Calculations on the (010) cobalt arsenic sulfide surface in Pmn2₁, orthorhombic (film thickness 4.5 Å) with DFT-r2SCAN yield a mean nearest-neighbour distance of 2.174 angstrom, a height difference between the highest and lowest nuclei in the film of 4.058 angstrom and a min. internuclear distance of 2.126 angstrom.
With DFT-PBEsol, we obtain for a (11-20) film of Ba2Pt (about 9 Å thick, with Pd for the outermost Pt) a mean nearest-neighbour distance of 2.989 angstrom, a vertical distance between the top and bottom atoms of 6.665 angstrom and a dNN between a substituted site and the rest of the film of 2.971 angstrom.
With DFT-r2SCAN, we obtain for the (10-10) Ru₄Zr₃Sc surface in R-3m, rhombohedral (film thickness 3.9 Å) a mean nearest-neighbour distance of 2.539 angstrom, a height difference between the highest and lowest nuclei in the film of 3.091 angstrom and a min. internuclear distance of 2.406 angstrom.
With DFT-r2SCAN, we obtain for the (100) NiRhLaSi₂ surface in I-4m2, tetragonal (film thickness 8.1 Å) a mean nearest-neighbour distance of 2.437 angstrom, a height difference between the highest and lowest nuclei in the film of 6.440 angstrom and a min. internuclear distance of 2.259 angstrom.
Calculations on a (100) film of MoIr8 (about 8 Å thick ({110} on the underlying cubic axes), with Co for the outermost Ir) with DFT-PBEsol yield a mean nearest-neighbour distance of 2.490 angstrom, a vertical distance between the top and bottom atoms of 6.275 angstrom and a dNN between a substituted site and the rest of the film of 2.433 angstrom.
With HSE06+D3, we obtain for a 2D sheet of 1T-vanadium dibromide (2 ML) (remark: not the ground state) a mean nearest-neighbour distance of 2.646 angstrom, a vertical distance between the top and bottom atoms of 9.267 angstrom and an average interlayer spacing of 6.338 angstrom.
Calculations on the (10-10) InNiLa surface in P-62m, hexagonal (film thickness 6.4 Å) with DFT-r2SCAN yield a mean nearest-neighbour distance of 2.781 angstrom, a height difference between the highest and lowest nuclei in the film of 5.062 angstrom and a min. internuclear distance of 2.633 angstrom.
Calculations on the (010) CoFe₃Mn surface in Cm, monoclinic (film thickness 3.9 Å) with DFT-PBEsol yield a mean nearest-neighbour distance of 2.352 angstrom, a height difference between the highest and lowest nuclei in the film of 2.278 angstrom and a min. internuclear distance of 2.332 angstrom.
Calculations on the (11-20) LaKSSe surface in R3m, rhombohedral (film thickness 10.8 Å) with DFT-HSE06 yield a mean nearest-neighbour distance of 2.926 angstrom, a height difference between the highest and lowest nuclei in the film of 8.867 angstrom and a min. internuclear distance of 2.740 angstrom.
With DFT-r2SCAN, we obtain for the (110) surface of MgScZnIn in F-43m (16.8 Å film) a mean nearest-neighbour distance of 2.923 angstrom, a height difference between the highest and lowest nuclei in the film of 15.21 angstrom and a min. internuclear distance of 2.837 angstrom.
With DFT-r2SCAN, we obtain for the (010) RuHfSi surface in Pnma, orthorhombic (film thickness 6.1 Å) a mean nearest-neighbour distance of 2.474 angstrom, a height difference between the highest and lowest nuclei in the film of 4.293 angstrom and a min. internuclear distance of 2.355 angstrom.
Calculations on the (010) surface of Ga2SeTe2 in Cc (14.0 Å film) with DFT-HSE06 yield a mean nearest-neighbour distance of 2.470 angstrom, a height difference between the highest and lowest nuclei in the film of 12.55 angstrom and a min. internuclear distance of 2.227 angstrom.
With DFT-HSE06, we obtain for the (11-20) Cd₅S₂Se₃ surface in R3m, rhombohedral (film thickness 4.2 Å) a mean nearest-neighbour distance of 2.518 angstrom, a height difference between the highest and lowest nuclei in the film of 2.678 angstrom and a min. internuclear distance of 2.457 angstrom.
With DFT-PBEsol, we obtain for a film with its surfaces parallel to the (110) planes of Al₂NiPt (~8 Å thick, outermost Al replaced by Fe) a mean nearest-neighbour distance of 2.497 angstrom, a vertical distance between the top and bottom atoms of 6.342 angstrom and a dNN between a substituted site and the rest of the film of 2.570 angstrom.
Calculations on the (010) CuNiYLa surface in Amm2, orthorhombic (film thickness 7.5 Å) with DFT-r2SCAN yield a mean nearest-neighbour distance of 2.684 angstrom, a height difference between the highest and lowest nuclei in the film of 5.751 angstrom and a min. internuclear distance of 2.527 angstrom.
With DFT-HSE06, we obtain for the (010) lanthanum indium oxide surface in P2₁/m, monoclinic (film thickness 8.2 Å) a mean nearest-neighbour distance of 2.115 angstrom, a height difference between the highest and lowest nuclei in the film of 6.281 angstrom and a min. internuclear distance of 2.014 angstrom.